Simulation summary

[r²SCAN+rVV10] ceria (CeO₂): density = 7.17 g/cm³, cohesive energy = 7.12 eV/atom; vs lab value: density = 7.28 g/cm³ (cubic, theoretical density)
[r2SCAN meta-GGA] NH₄BI₄ (space group I4₁/a): formation energy = -0.30 eV per atom
[r²SCAN, of the electrons alone] CsAgCl₂ (space group Cmcm): refractive index = 1.761, birefringence = 0.021
[r²SCAN+rVV10] PdGeSe (space group P2₁3): calculated least direct gap = 0.54 eV
[HSE06 hybrid DFT] HfBr₂Cl₂ (space group P2/c): calculated least direct gap = 4.44 eV
[r2SCAN meta-GGA] Ti2AuN (space group P63/mmc): density = 9.48 g/cm³, energy above competing phases = 37 meV/atom, states at Fermi level = 0.36 per eV per atom
[r²SCAN+rVV10] PtP2H2 (space group Pbca): lowest optical vibration at Γ = 34 cm⁻¹, highest vibration at Γ, with the longitudinal shift = 1988 cm⁻¹
[DFT (PBEsol)] SrIn₃ (space group P6₃/mmc), compare: mixture: volume in PBEsol = 27.39 Å³ per atom, formation energy in PBEsol = -0.369 eV per atom